DFT results

We ran RPBE on the (100) surface of WGeSi in I4mm (8.2 Å film) (remark: doubtful: it includes the strain energy of another functional's geometry) and found that its specific surface energy is 2.08 J/m^2. We ran vdW-DF-cx on S replacing N (next to 6 Nb) in ordered Ta0.25Nb0.75N in P-6m2 (1 in 16) (remark: doubtful: it includes the strain energy of another functional's geometry) and found that its energy of substitution is 2.46 eV. When a sheet of CdI2-type FeBr2 in P-3m1 (4 layers) is calculated with GGA-PBE, the vacuum work function is 4.93 eV. When InGa3Al2N6 in P3m1 is calculated with DFT-LDA, the heat of formation is -0.98 eV per atom. When the (010) surface of CoNiF4 in Cmmm (6.7 Å film) is calculated with r2SCAN+rVV10, the largest atomic spin magnetic moment is 2.787 μB. We ran PBE0@PBE on a neutral Si antisite on the Ge site in ordered Ge1.5Si1.5N4 in R3 (28-atom cell) and found that its calculated largest energy gap near the Fermi level is 5.364 eV and its calculated HOMO-LUMO gap is 5.364 eV. When CsScBrCl2 in P4/mmm is calculated with PET-MAD-S 1.6 (machine-learned potential), the VRH shear modulus G is 19.52 GPa, the Hill-averaged Young's modulus is 49.28 GPa and the frequency of the highest optical mode at Γ in the computed cell is 286.1 cm-1. We ran DFT-LDA on Fe2B in I4/mcm and found that its magnetic moment per atom is 1.20 μB per atom. In experiments on it, the saturation moment per atom is 1.27 μB (extrapolated to 0 K). We ran mBJ on a neutral Al antisite on the Sb site in ordered AlP0.5Sb0.5 in P-4m2 (32-atom cell) and found that its total spin magnetic moment of the cell is 2 μB and its largest atomic spin magnetic moment is 0.151 μB. We ran PET-OMat-S (machine-learned potential) on FePt2Ni3 in P4/mmm and found that its bulk modulus is 203 GPa. We ran HSE06@PBE on a freestanding sheet of GaSe and found that its calculated VBM–CBM gap is 2.66 eV. We ran GGA-PBE on the (001) surface of marcasite FeTe2 in Pnnm (9.7 Å film) (remark: doubtful) and found that its specific surface energy is 0.94 J/m^2. When a neutral missing Se atom (next to 3 Bi) in a sheet of Bi3SbSe3Te3 (20-atom cell) is calculated with RPBE, the calculated largest energy gap near the Fermi level is 0.523 eV and the calculated HOMO-LUMO gap is 0.523 eV. When the (110) surface of BN in F-43m (16.7 Å film) is calculated with HSE06@PBE, the ionization potential (IP) is 7.62 eV. We ran r²SCAN on the (11-20) surface of HfZrNbN3 in P3m1 (9.5 Å film) and found that its D(E) averaged from about 0.2 eV below to about 0.2 eV above EF is 0.389 states/eV per atom. When B11SiAs2 in C2/m (close pair) is calculated with PET-MAD-S 1.6+D3(BJ) (machine-learned potential) (remark: doubtful: the cell, or its vacuum, may be too small for this result), the E_int of the pair (< 0 for attraction) is 1.926 eV. We ran r²SCAN on the (11-20) surface of MgZn4SSe4 in R3m (8.0 Å film) and found that its ionization potential (IP) is 6.12 eV. When the (110) surface of chalcopyrite CdGeAs2 (8.4 Å film) is calculated with r²SCAN, the electron affinity χ is 4.40 eV. When the neutral Li interstitial in beta-SiC (54-atom cell) is calculated with GGA-PBE, the maximum host-atom displacement is 0.080 Å. When the (010) surface of NbSn2 in Fddd (4.9 Å film) is calculated with GGA-PBEsol, the specific surface energy is 1.20 J/m^2. When the (110) surface of Cd3SeS2 in Cmc21 (18.8 Å film) is calculated with r²SCAN, the ⟨dNN⟩ is 2.543 Å, the extent of the slab's atomic coordinates along the surface normal is 17.31 Å and the shortest interatomic distance d_min is 2.462 Å. We ran GGA-PBEsol on N substituting for O (site 2 of 3) in B-Ta2O5 in C2/c (5% N) and found that its lattice parameter along the a axis is 12.92 Å, its unit-cell parameter b is 4.873 Å, its cell length c is 5.526 Å, its mean dopant-site bond length (CN = 2) is 1.964 Å and its atomic volume change ΔΩ/Ω0 is 0.702 %. When RhCuAl2 in Pmm2 is calculated with GGA-PBE, the D(E) averaged from about 0.4 eV below to about 0.4 eV above EF is 0.302 states/eV per atom. When Ba2TiNbS6 in P-3m1 is calculated with MACE-MPA-0 (machine-learned potential) (remark: without LO-TO splitting), the highest-frequency Γ mode without LO–TO splitting is 356 cm-1. When a neutral missing Si atom (next to 1 Ge and 3 Si) in GeSi4C in P3m1 (24-atom cell) is calculated with r²SCAN, the D(E) averaged from about 0.4 eV below to about 0.4 eV above EF is 0.202 states/eV per atom. We ran GGA-PBEsol on the (11-20) surface of IrCoNiSi6 in P3m1 (3.9 Å film) and found that its vacuum work function is 4.79 eV. We ran GGA-PBE on the (010) surface of monoclinic HfO2 in P2_1/c (7.7 Å film) and found that its electron affinity χ is 1.27 eV. In experiments on HfO2 (phase not stated), the electron affinity is 2.7 eV. When BiSb3Se4Te2 in P1 is calculated with PBE+D3(BJ), the lattice parameter along the a axis is 4.135 Å, the unit-cell parameter b is 7.173 Å and the cell length c is 9.932 Å. When a neutral Al antisite on the As site (next to 3 Al and 1 Ga) in InGaAlAs3 in P3m1 (24-atom cell, from the pure elements) is calculated with PBE+D4 (remark: doubtful: the cell isn't fully relaxed), the defect formation energy is 2.95 eV. We ran GGA-PBE on ordered In0.8Ga0.2As in Cm and found that its lattice parameter along the a axis is 7.480 Å, its unit-cell parameter b is 4.318 Å and its cell length c is 17.81 Å. When the (11-20) surface of WC-type VN in P-6m2 (5.4 Å film) is calculated with DFT-LDA, the D(E) averaged from about 0.2 eV below to about 0.2 eV above EF is 0.744 states/eV per atom. When Sn4Si3Ge5 in Cm is calculated with PET-MAD-S 1.6 (machine-learned potential), the average volume per atom is 26.0 A^3/atom.